Simulation summary

| compound | space group | theory | result |
|---|---|---|---|
| monoclinic LaCoAsO6 | No. 5 | r2SCAN+U | Curie–Weiss temperature 0.94 K |
| tetragonal CaLa2Si2 | No. 127 | r2SCAN | bare intraband plasma frequency ħω_p 2.08 eV; energy of the lowest plasmon mode 12.79 eV; solar absorptance αs (opaque) 52 %; luminous transmittance T_lum for a 10 nm thin film 27 %; hyperbolic bandwidth 0.00 eV; average interband ε₂ between 800 and 2500 nm 14 |